| Formula | Case | Functional | Remark | Mean length of the bonds involved in the stretch [Å] |
|---|---|---|---|---|
| α-cristobalite SiO2(101) with 4.9 single silanols per nm² | band of the Si-O stretch of O bonded to Hf and Si (mixed with the Hf-O stretch of O bonded to Hf and Si; one mode per cell) at the reacting site after the step O-HfCl(OH)2* + H2O → O-Hf(OH)3* + HCl (earlier: HfCl4 binds at O-H and loses Cl as HCl, then H2O replaces the grafted group's Cl with OH, releasing HCl (twice)), 1.6 nm² cell | rev-vdW-DF2 | the product may have lower forms | 1.621 |